{"compound": "the gas-phase dissociative electron attachment e⁻ + NEt → C2H5⁻ + N", "system": "parent molecule: ethylnitrene", "method": "PBE0-D3(BJ)//ωB97X-D3(BJ)", "remark": "not checked against measurements", "thermodynamic threshold energy at 0 K [eV]": 3.64}
{"compound": "SiCl₂N(CH₃)₂(ads) → SiClN(CH₃)₂(ads) + Cl(ads) on Ni-terminated δ-Ni₂Si(100) (axes b < a < c)", "method": "r2SCAN+rVV10//rev-vdW-DF2", "remark": "not checked against measurements", "reaction energy relative to isolated adsorbed species, without coadsorbate interactions [eV]": -0.28}